DFT results

the aqueous equilibrium [Ga(H2O)6]³⁺ + C6H4NO2⁻ ⇌ [Ga(C6H4NO2)(H2O)4]²⁺ + 2 H2O, ligand, in any protonation state: picolinate / r²SCAN-D4/SMD//B3LYP-D4 with no outer waters (remark: the same calculation in ωB97M-V/SMD missed its lab check; the method's mean absolute error on like measurements is 8.8 log units) / log10 of the complex formation constant at 25 °C 19.6
pristine TaC(100), surface Ta atom (bonded to 5 C; 0.2 Å below the surface's top heavy atom; one of 13 alike) / RPBE ΔSCF on r²SCAN+rVV10 geometries (remark: its lab check passed, but had no case like this) / tantalum 4f7/2 core-electron binding energy shift (ΔCEBE) from the same level in the substrate -0.12 eV
InN (P63mc), perfect basal screw dislocation, Burgers vector 1/3⟨11-20⟩, line along ⟨11-20⟩, core structure: glide set, reconstructed with a double period, dipole array with cores 17 Å apart / r²SCAN (remark: not checked against measurements; a filled level lies in the conduction band, which a lone core would probably empty) / dislocation core energy per unit length (core radius rc = b) 0.685 eV/Å / total dislocation energy per unit length, core plus elastic 1.028 eV/Å
uncovered (0001) face of ruthenium, surface Ru atom (bonded to H and 9 Ru; level with the adsorbate-free surface's top heavy atom; one of 2 alike) beside reacted (benzene)(1,3-cyclohexadiene)ruthenium (split into C12H13Ru (on Ru) and H (on Ru)), coverage 0.99 per nm² / r²SCAN+rVV10 (remark: other products may be lower) / Ru–H bond length 1.90 Å / min. Ru-Ru bond distance 2.57 Å / maximum Ru–Ru bond length 2.73 Å
a free-standing (100) film of 8 cation layers cut from tetragonal (P42/nmc) HfO2, indexed on a 3.6 × 3.6 × 5.2 Å cell, with 3 × (O replaced by 2 F) on each face per 37 Å² cell / r²SCAN+rVV10 (remark: not checked against measurements; it may have no barrier to the lower form; only metastable) / effective CN in cation plane 1, counted from the surface of higher vacuum energy 5.8 / effective CN in cation plane 2, counted from the surface of higher vacuum energy 6.7 / effective CN in cation plane 3, counted from the surface of higher vacuum energy 6.6 / effective CN in cation plane 4, counted from the surface of higher vacuum energy 6.7 / effective CN in cation plane 5, counted from the surface of higher vacuum energy 6.8 / effective CN in cation plane 6, counted from the surface of higher vacuum energy 7.1
the reaction NiF* → Ni* + F* on Ni-terminated δ-Ni2Si(100) (axes b < a < c) / harmonic transition-state theory on rev-vdW-DF2 (remark: this method missed its lab check on barriers; the saddle is mainly another motion than the bond's breaking) / log10 k_fwd (s⁻¹) at 200 °C 11.1 / log10 k_fwd (s⁻¹) at 300 °C 11.4 / log10 k_fwd (s⁻¹) at 400 °C 11.6 / log10 of the reverse rate coefficient in s⁻¹ per surface site at 300 °C, for unit coverages of the reacting species 6.2
TiI4 adsorbed on α-cristobalite SiO2(101) with 2.4 OSiMe3 and 2.4 OH per nm², coverage 0.61 per nm², intact / r²SCAN+rVV10 (remark: distant slab atoms move, so it may depend on the cell's size; one of several forms of this termination) / d_min(Ti_ads···H_surf), nonbonded 3.20 Å / largest I-Ti bond length change upon adsorption 0.008 Å
Rh (Fm-3m), interstitial B, most stable site, B next to 6 Rh, B taken from α-rhombohedral B / r²SCAN+rVV10 on rescaled r²SCAN geometries (remark: the same calculation in r2SCAN missed its lab check on heats of solution) / solution energy E_sol excluding zero-point energy -0.16 eV
diamond (C), Pd(i) defect / DD-RSH-CAM (remark: a lower state may be missing; a further charge may be stable; this method missed its lab check) / most positive stable charge state 2 e / lowest value of q among the stable charge states -2 e
molecule of H2 occupying an interstice in an amorphous oxide of In and Zn in the atomic ratio 1:5, mean over sites beside voids / HISS + transition-state theory with r²SCAN prefactors (remark: a learned potential made the glass; not checked against measurements) / log10 of the lowest-barrier hop's rate per second, charge 0, H2 moving to another site, at 100 °C 2.5 / log10 of the lowest-barrier hop's rate per second, charge 0, H2 moving to another site, at 250 °C 5.3 / log10 of the lowest-barrier hop's rate per second, charge 0, H2 moving to another site, at 400 °C 6.8
one Rb interstitial in FSG (SiOF) with 7% F, charge +1, mean over cells / PBEsol on r²SCAN geometries (remark: not checked against measurements; the glass is a bond-switching model) / barrier for 10 Å migration out of its deepest site 1.13 eV
the gas-phase dissociative electron attachment e⁻ + ZnCl(OCH2CF3) → Zn(OCH2CF3) + Cl⁻ / B2GP-PLYP-D3(BJ)//ωB97X-D3(BJ) (remark: not checked against measurements) / 0 K thermochemical limit for the reaction 0.87 eV
Cu (Fm-3m), step edge parallel to [011] between (100) terraces, unreconstructed, one layer high / r²SCAN+rVV10 on rescaled PBEsol geometries (remark: not checked against measurements; fitted to a few narrow terraces) / A in the step energy per length β(w) = β0 + A/w² (w = terrace width) 148 meV Å
α-Al2O3(0001) surface without adsorbates, band of the antisymmetric C-H stretch of CH3 bonded to N (one mode per cell) at the reacting site after the step SiMe3(NMe2) → SiMe3* + NMe2*, 1.4 nm² cell / rev-vdW-DF2 (remark: the product may have lower forms) / d_avg of the bonds involved in the stretching mode 1.104 Å
the reaction Ni(CH3N(CH3)CH2C(CH3)O)* → Ni* + CH3N(CH3)CH2C(CH3)O* on Si-terminated NiSi2(111) / rev-vdW-DF2 (remark: the surface itself rearranges; an earlier saddle may be higher) / nickel-nitrogen distance in the activated complex (bond being broken) 3.08 Å / imaginary frequency of the transition state (magnitude, rigid slab) 57 cm-1 / net Bader charge on the adsorbate in the activated complex -1.57 e / ZPE correction to the forward barrier -0.04 eV
gaseous CBrI, name: bromoiodomethylene / ωB97M-V//ωB97X-D3(BJ) / cation energy change on optimisation from the neutral molecule's geometry -0.73 eV / ΔE_relax (anion, neutral geometry → anion geometry) -0.31 eV
surface obtained by adsorbing 0.9 HF per nm² on the bare (101) face of anatase TiO2, reaction HF(g) → HF(surface, split or whole), 1.16 nm² cell / r²SCAN+rVV10 (remark: not checked against measurements) / integral reaction energy at this coverage, averaged from zero coverage -1.23 eV
dimerized Si(100) (2×1) fully covered by OH/H pairs, one per dimer, with the OH groups in line along one side of the row, surface Si atom (bonded to H and 2 Si, and to C of the adsorbate; 1.4 Å below the adsorbate-free surface's top heavy atom) beside reacted HCOOH (inserted into a surface Si-Si bond), coverage 0.85 per nm² / r²SCAN on r²SCAN+rVV10 geometries (remark: other products may be lower) / Q_Bader of Si (ground state) 1.25 e / net Bader charge of the core-ionized silicon atom, core-hole charge included -0.01 e
Si–O bond cleavage in Si(OSiH3)3-OH (SiO2 cluster model) by HF2⁻ and NH4⁺ in aqueous solution, 3 further explicit waters, etchant at 1 mol/L, its parts already together, an alternative to the lowest path found, associative path / ωB97M-V/C-PCM//B3LYP-D4 (remark: this method missed its lab check) / Gibbs free energy of activation ΔG‡ at 25 °C for the greatest climb from the reactants or any previously reached minimum 58.6 kJ/mol
third transition state in the aqueous oxidation of the Si-Si bond of SiH2(OH)-SiH(SiH3)2 (a cluster model of silicon) by peracetic acid, 3 further explicit waters, etchant at 1 mol/L, multistep oxidation; at this point: Si-O forms, Si-Si breaks, O-O breaks and 2 H transfers / ωB97M-V/SMD//B3LYP-D4 / Wiberg bond index of the Si–Si bond to the leaving group 0.75 / IAO net charge q(Si) of the central atom 1.00 e / charge of the departing Si atom in the intrinsic atomic orbital basis -0.02 e
reactant complex of the gas-phase reaction Al(CH3CH(CH3)O)(CH3)2 + Si(O)(OSiH3)3 → Al(CH3CH(CH3)O)(CH2)(CH3) + Si(OH)(OSiH3)3, doublet; second reactant: a molecular model of a non-bridging oxygen, which is an Si-O radical; surface modeled: silica / ωB97M-V//ωB97X-D3(BJ) (remark: not checked against measurements) / enthalpy change from the free reactants at 298 K -280.1 kJ/mol
gas-phase ion-pair formation e⁻ + TiCl3(NHtBu) → TiCl3⁻ + NHtBu⁺ (rearranged) + e⁻ / ωB97M-V//ωB97X-D3(BJ) (remark: not checked against measurements) / 0 K thermochemical limit for the reaction 5.89 eV
single Ru impurity atom in glassy SiOₓ with x = 1.5, Fermi level at mid-gap / DD-PBE0 on r²SCAN geometries (remark: not checked against measurements; the glass is a bond-switching model) / charge state with the lowest formation energy 0.00 e
In-Zn-O in the amorphous phase (In:Zn at. ratio 1:3), Zn atom (bonded to 4 O; 2.85 Å from the defect) at an O vacancy holding two H (charge 0; as two H on metals; the missing O was bonded to 3 In and 1 Zn; nearest metals In at 2.1 Å, Zn at 2.1 Å, In at 2.2 Å, In at 2.6 Å and Zn at 2.9 Å) / LAK on r²SCAN geometries (remark: such values missed their lab check; a learned potential made the glass; the sign means little, as η is near 1) / zinc-67 quadrupolar coupling C_Q -20.2 MHz
reaction AlH3(N(CH3)3)* → AlH2(N(CH3)3)* + H* on Al/Sc-terminated Al3Sc(111) precovered with 10.3 Sc per nm², 1.16 nm² cell / harmonic transition-state theory on optB88-vdW//rev-vdW-DF2 (remark: the same calculation in rev-vdW-DF2 missed its lab check on clean surfaces' barriers; the saddle has no imaginary mode on a rigid slab; may be too fast, as any rise to the separated fragments isn't counted) / log10 of the reaction probability per gas-surface collision at 300 °C 0.0
Co (P63/mmc), N atoms dispersed at random in the lattice interstices, 3.1 per 100 lattice sites, begun with parallel moments, atoms at rest, averaged over directions, two spin channels in parallel / PBEsol + Kubo-Greenwood (remark: not checked against measurements; spin mixing could raise it) / residual electrical resistivity 26.3 uOhm cm / residual resistivity per unit defect concentration 8.4 μΩ cm per % of sites
polar dissociation of an isolated C2H5Cl molecule by electron impact to isomerized CH2ClCH2⁺ and H⁻, parent molecule: chloroethane / PBE0-D3(BJ)//ωB97X-D3(BJ) (remark: not checked against measurements) / 0 K thermochemical limit for the reaction 11.23 eV
amorphous InGaZnO4 of low density (4.75 g/cm³), O atom (neighbours Zn at 1.96 Å (which has 4 O), In at 2.11 Å (5 O), In at 2.13 Å (5 O), Zn at 2.32 Å (4 O)), defect-free, quenched sample 3, 1 eV broadening, energy scale calibrated to ZnO's measured peak / r²SCAN with a full core hole (remark: not checked against measurements; a learned potential made the glass) / cross section at the 1st of 2 maxima in the O K-edge NEXAFS spectrum 1.03 Mb / oxygen K-edge photoabsorption cross section at peak 2 of 2 0.36 Mb
the gas-phase reaction BMe2(NEtMe) → BMe2(NHMe) + C2H4 / PBE0-D3(BJ) (remark: not checked against measurements) / reaction enthalpy at 298 K 85.6 kJ/mol / molar reaction entropy Δ_rS_m at 298 K and 1 bar 162 J/(mol K)
In-Ga-O in the amorphous phase (In:Ga at. ratio 1:1), In atom (bonded to 5 O at 2.06 to 2.15 Å), defect-free, quenched sample 1 / HSE06 on r²SCAN geometries (remark: such values missed their lab check, which had only other elements; a learned potential made the glass) / quadrupole coupling constant C_Q of ¹¹⁵In 273 MHz
gaseous Al(dmae)⁺, doublet, cation of: (2-dimethylaminoethoxo)aluminium / ωB97X-D3(BJ) / ZPVE 4.016 eV
defect complex of an oxygen vacancy and an added hydrogen atom near the a-SiO2/a-InGaZnO4 heterointerface, 6.3 Å into the amorphous InGaZnO4 from interface 2 / HSE06 (remark: one site in one model; an unsure charge correction; a lower structure may be missing; the passivant doesn't stay bonded at the defect; not checked against measurements) / Eb(H) at EF = EV of a-InGaZnO4 (vs. free H atom, Eb > 0 means bound) 5.45 eV / binding energy with respect to atomic H (positive = exothermic binding) at EF = EV + Eg/2 of amorphous InGaZnO4 4.14 eV / binding energy of H relative to a free H atom (positive if bound), Fermi level at the CBM of amorphous InGaZnO4 2.82 eV